Computed values

| crystal | symmetry | method | remark | magnetic moment [μB/atom] |
|---|---|---|---|---|
| K₃NaSn₂Se | Fd3̄m | r2SCAN+rVV10 | - | 0.0 |
| Be₃TeSe₂ | Cmc2₁ | r2SCAN+rVV10 | - | 0.0 |
| PtMoN₂ | P6̄m2 | r²SCAN | the magnetic order is undecided | 0.1 |
| OsIr₂ | Cmcm | r2SCAN+rVV10 | - | 0.0 |
| Ba₂MgPt₂Cu | P4̄m2 | GGA-PBEsol | - | 0.0 |
| Mg3Pt6HgGa2 | I4/mmm | r²SCAN | - | 0.0 |
| FeNi15Cu4 | P21/m | r²SCAN | the magnetic order is undecided | 0.7 |
| ZrPtIn | F4̄3m | r²SCAN | - | 0.3 |
| Rb₃As₂Br₉ | P3̄m1 | r2SCAN+rVV10 | - | 0.0 |
| MgZnGaBr7 | Cc | HSE | - | 0.0 |
| Ca2TiO4 | Pbam | r²SCAN | - | 0.0 |
| TaMo₂Ga₂B₄ | Immm | r²SCAN | - | 0.0 |
| CuMnVO₄ | P1̄ | r2SCAN+U | - | 0.0 |
| Ti3Ni12Sb | Im-3m | r²SCAN | - | 0.0 |
| MgNbO₃ | P3̄c1 | r²SCAN | - | 0.0 |
| ScCo3Al6Si2 | P6/mmm | r²SCAN | - | 0.0 |